reaction AlH2(N(CH3)2)* → AlH2* + N(CH3)2* on NiAl(100) | non-spin-polarized r2SCAN+rVV10//rev-vdW-DF2 in VASP (remark: the same calculation in rev-vdW-DF2 missed its lab check; these minima needn't be the lowest) | Ea (forward, from the last local minimum before the TS): 0.913 eV | reverse barrier from the local minimum just after the transition state: 0.458 eV
cleavage of adsorbed SiBrI2 into adsorbed SiBrI and I on HfSi(210) | non-spin-polarized r2SCAN+rVV10//rev-vdW-DF2 in VASP (remark: the same calculation in rev-vdW-DF2 missed its lab check; these minima needn't be the lowest) | Ea (forward, from the last local minimum before the TS): 0.066 eV | reverse barrier from the local minimum just after the transition state: 0.213 eV